compound & space group & case & theory & remark & reciprocal of the direction-averaged inverse hole effective mass [m_0] \\
\hline
sodium lithium niobium oxide NaLiNb$_2$O$_6$ & R3 & (0001) in-plane biaxial strain of +2.4% & PBEsol & doubtful & 3.504 \\